Simulation summary

Formula; Case; Method; Remark; Theoretical band gap of the thin slab with adsorbed products, including surface states [eV]
adsorbate-free AlN(10-10); etch step CCl4(g) → CCl3 (on 2 Al) + Cl (on 1 Al), where the CCl3 is held only through its Cl, with no bond from its C to the surface (CCl4 breaking its C-Cl bond), simulation cell of 0.93 nm²; HSE06-D3(BJ)//r2SCAN+rVV10; a far lower form of the product probably exists; 1.92